First-principles data

Task: estimate the transition-state theory on optB88-vdW//r²SCAN+rVV10 (no better than guessing on published processes) result for the initial uptake of bis(tert-butylimido)bis(dimethylamido)molybdenum with no inhibitor on bare Mo(110) versus amorphous SiO2 with 4.1 OH per nm² (precursor at 10 Pa) (remark: r2SCAN+rVV10 missed its lab check on sticking probabilities; first steps on ideal surfaces, not a film's selectivity; one patch of a glass that a learned potential made; the slab has a lower form; this approach missed its lab check on selectivity; uptake on Mo(110) may be too high; uptake on SiO2 may be too high).
Answer: log10 uptake rate on Mo(110) minus log10 uptake rate on SiO2 at 150 °C 0.0, log10 uptake rate on Mo(110) minus log10 uptake rate on SiO2 at 250 °C 0.0 and log10 uptake rate on Mo(110) minus log10 uptake rate on SiO2 at 350 °C 0.0